triclinic F18 Ga3 Nb1 V2 (P-1, triclinic)
functional: r2SCAN
remark: doubtful: it includes the strain energy of another functional's geometry
energy of mixing from NbGaF6 and VGaF6 in the R-3 structure: 295.7 meV/atom

cubic B1 C4 Li1 N4 (P-43m, cubic)
functional: DD-r²SCANH
computed widest gap near the Fermi level: 10.87 eV
computed gap between filled and empty levels: 10.87 eV

tetragonal As4 Be1 Cd1 Sn2 (I-4, tetragonal), bismuth-on-tin substitution (Bi_{Sn}) (site 2 of 2), site fraction 1/8
functional: r2SCAN
substitution energy: 1.32 eV

A15 Mo3Ge, lithium-on-molybdenum substitution (Li_{Mo}), site fraction 1/24
functional: optPBE-vdW
density of states within about 0.4 eV of the Fermi level: 0.531 states/eV per atom

BeZn4S5 (I-4m2), (100) surface, 3.7 Å film
functional: PBEsol+U
remark: doubtful: it includes the strain energy of another functional's geometry
surface energy: 0.47 J/m2

tetragonal Nb7 V1 (I4/mmm, tetragonal), chromium-on-vanadium substitution (Cr_{V}), site fraction 1/4
functional: PBEsol
substitution energy: 0.18 eV

TaNb2Mo3 (Cmm2)
functional: PBEsol
density of states within about 0.2 eV of the Fermi level: 0.661 states/eV per atom
shear modulus (Hill average): 80.09 GPa
Young's modulus (Hill average): 215.5 GPa
Poisson's ratio (Hill average): 0.345
longitudinal speed of sound in a polycrystal: 5.531 km/s
transverse speed of sound in a polycrystal: 2.687 km/s

ZnGa4Al5 (P-1)
functional: PBEsol
density of states within about 0.4 eV of the Fermi level: 0.364 states/eV per atom

Br1 Rh1 Te1, sulfur-on-bromine substitution (S_{Br}) in a sheet, site fraction 1/12
functional: r2SCAN
remark: doubtful
ionization potential: 5.56 eV

orthorhombic Bi1 In1 Se3(010) surface (Pnma, orthorhombic), thickness t = 6.1 Å
functional: PBEsol
surface energy: 0.43 J/m2

tetragonal Fe2 Mo1 Pt3 (P4/mmm, tetragonal)
functional: r²SCAN-L
remark: doubtful: it includes the strain energy of another functional's geometry
formation energy: -0.23 eV/atom

In4GeS3 (I4/mmm), (100) surface, 13.9 Å film
functional: HISS
work function: 4.15 eV

chalcopyrite CuInTe2, bismuth-on-tellurium substitution (Bi_{Te}), site fraction 1/16
functional: PBEsol+D3
remark: doubtful
net spin moment of the cell: 0.473 μB
largest spin moment on one atom: 0.124 μB

trigonal Cd1 Mg2 Se4 Zn1 (P3m1, trigonal), antimony-on-cadmium substitution (Sb_{Cd}), site fraction 1/4
functional: TASK
net spin moment of the cell: 1.011 μB
largest spin moment on one atom: 0.351 μB

tetragonal Cu1 F3 Tl1(100) surface (I4/mcm, tetragonal), thickness t = 5.9 Å
functional: SevenNet-l3i5 (machine-learned potential)
surface energy: 0.16 J/m2

orthorhombic Co3 Cu2 Mo2 Rh1 (C222, orthorhombic)
functional: r²SCAN-L
density of states within about 0.4 eV of the Fermi level: 0.741 states/eV per atom

zinc-blende InAs (F-43m), Ti substituting for In, 1 in 16
functional: SOGGA
net spin moment of the cell: 0.927 μB
largest spin moment on one atom: 0.716 μB

Mg2TeO5 (C2/c)
functional: LAK
remark: doubtful: it includes the strain energy of another functional's geometry
formation energy: -2.22 eV/atom

monoclinic Cr2 Fe1 S4(001) surface (C2/m, monoclinic), thickness t = 15.3 Å
functional: HSE06
remark: doubtful: the result may have an error that comes from the set-up or the analysis
work function: 5.60 eV

monoclinic F8 Ni1 Pd2(100) surface (C2/m, monoclinic), thickness t = 4.5 Å
functional: LDA+SOC
remark: not the ground state
density of states within about 0.2 eV of the Fermi level: 1.017 states/eV per atom
largest spin moment on one atom: 0.734 μB
largest orbital moment on one atom, in size: 0.086 μB

orthorhombic Hf5 Ru6 Ta1 (Immm, orthorhombic)
functional: PBEsol
remark: without LO-TO splitting
highest zone-center phonon: 212 cm-1

rhombohedral Mg2 Pd3 Si1 (R-3m, rhombohedral)
functional: HSE06
density of states within about 0.4 eV of the Fermi level: 0.189 states/eV per atom

orthorhombic Ca3 Ir2 Zn3(001) surface (Cmcm, orthorhombic), thickness t = 7.4 Å
functional: HSE06
computed band gap: 0.00 eV

FrCdCl3 (P63/mmc), S substituting for Cl, 1 in 18
functional: HSE06
remark: doubtful: it includes the strain energy of another functional's geometry
substitution energy: 2.77 eV

HfSbTe (Immm), (100) surface, 7.7 Å film
functional: r²SCAN+rVV10
work function: 4.36 eV

TaWC (P-3m1), neutral C vacancy (next to 6 W), 48-atom cell, from the pure elements
functional: PBEsol
formation energy: 0.62 eV

hexagonal Ge2 Pd6 Sb1(10-10) surface (P-62m, hexagonal), thickness t = 12.3 Å
functional: HSE06
work function: 4.54 eV

tetragonal Cu2 Ge1 Mg1 Se4(100) surface (I-42m, tetragonal), thickness t = 5.7 Å
functional: HISS
computed band gap: 3.26 eV

rhombohedral Ag2 Ga1 In1 Y4 (R-3m, rhombohedral), neutral gallium on the yttrium site (Ga_{Y}) (14-fold site), 32-atom supercell
functional: LDA
density of states within about 0.4 eV of the Fermi level: 0.735 states/eV per atom

trigonal Ir1 O6 Ru1 Sr1 (P312, trigonal), neutral fluorine at an interstitial site (F_{i}), 27-atom simulation cell, with respect to the elemental phases
functional: r2SCAN
remark: doubtful
formation energy: -0.57 eV

Hf3TaSe8 (P-3m1), neutral Ta interstitial, 36-atom cell, from the pure elements
functional: HSE06+D3(BJ)
remark: doubtful: it includes the strain energy of another functional's geometry
formation energy: 1.13 eV

Ca2CdI6 (C2/m), sheet, 1 layer
functional: r²SCAN+D3(BJ)
formation energy: -1.66 eV/atom